SiO2 in I-43m, No. 217, (100) surface, outermost layer half a layer of O, subsurface Si, from the bulk band edges by r2SCAN meta-GGA => CBM depth below vacuum 4.1 eV [measured: SiO2 (phase not stated): electron affinity 0.9 eV]
HfO2 in P21/c, No. 14, migration of the Na interstitial, monoclinic, singly positive by r2SCAN meta-GGA => migration barrier in the (-1 0 2) plane 2.66 eV, upper limit on E_mig for 3D diffusion 2.86 eV
alpha-Al2O3, N_O-H_i associate by r2SCAN meta-GGA => E_bind (N_O^+ + H_i^+ ⇌ (N_O–H_i)^2+, positive means attraction) -0.32 eV, E_bind (N_O^0 + H_i^+ ⇌ (N_O–H_i)^+, positive means attraction) 0.54 eV, E_bind (N_O^- + H_i^+ ⇌ (N_O–H_i)^0, positive means attraction) 2.42 eV, E_bind (N_O^- + H_i^- ⇌ (N_O–H_i)^2-, positive means attraction) -0.42 eV
RbSbS2 in P-1, interstitial H by r2SCAN+rVV10 with HSE06 band edges => zero-phonon energy for electron capture at a centre of charge 0 1.36 eV, relaxation energy for electron capture in charge state 0 1.14 eV
L21 TbAg2In, (111) surface, outermost layer half a layer of Ag, subsurface Tb by r2SCAN meta-GGA => work function 3.4 eV
MgIn2SnAs4 in I-42m, O on As's site, in the growth that favours it most by r2SCAN+rVV10 with HSE06 band edges => formation energy at the VBM for charge state +1 2.70 eV, formation energy at the VBM for charge state 0 3.53 eV, formation energy at the VBM for charge state -1 4.05 eV, formation energy at the VBM for charge state -2 5.93 eV
CuMg2AlSe4 in I-42m, No. 121, V_Se center, in the growth that favours it most by r2SCAN with HSE06 band edges => formation energy at the VBM for charge state +2 1.09 eV, formation energy at the VBM for charge state +1 2.27 eV, formation energy at the VBM for charge state 0 3.13 eV, formation energy at the VBM for charge state -1 5.47 eV, formation energy at the VBM for charge state -2 8.48 eV
Ge, In_Ge-P_Ge associate by HSE06 hybrid DFT => net spin magnetic moment m_s at defect charge 0 0 Bohr magnetons